Simulation summary

- amorphous HfO₂ surface bearing 6.7 OH groups per nm², reaction O-H* + Hf(MeCp)2Me(OMe) → O-Hf(MeCp)2(OMe)* + CH4 (Hf(MeCp)2Me(OMe) = methoxo(methyl)bis(methylcyclopentadienyl)hafnium) at a full inhibitor layer of butylphosphonic acid (bound by BuPO3H2 + OH* → PC4H10O3* + H2O; 3.3 per nm²), less one molecule per cell,, 1.19 nm² cell: optB88-vdW//r²SCAN+rVV10 (remark: not checked against measurements; a product has no bond to the surface, and might desorb; a surface atom is drawn up, over an unknown barrier; one patch of a glass that a learned potential made) reaction energy to the adsorbed products, relative to the separated reactants -1.96 eV
- Ag (Fm3̄m), isolated [110] wire in vacuum, 1.51 nm in diameter,, 30 atoms per repeat: PBEsol on rescaled r²SCAN geometries (remark: not checked against measurements) excess energy with respect to bulk at 0 K 0.313 eV atom⁻¹, excess energy normalized by the nominal surface area at 0 K 1.12 J m-2
- one Co atom on free-standing monolayer 1H-WS2 with O in place of one S of the upper face: rev-vdW-DF2 on r²SCAN+rVV10 geometries (remark: not checked against measurements) penetration barrier from above, relative to the landing site 3.32 eV, ΔE‡ for upward passage through the sheet, relative to the landing site on the lower face 3.65 eV
- a free-standing (110) film of 6 cation layers cut from tetragonal (P42/nmc) ZrO2, indexed on a 3.6 × 3.6 × 5.2 Å cell, at -1.5% biaxial strain, bare: r²SCAN+rVV10 (remark: the same calculation in HSE06 missed its lab check; it may have no barrier to the lower form; only metastable; the k-mesh can miss a band edge) ionisation potential from the bulk valence band maximum averaged over the two faces 8.18 eV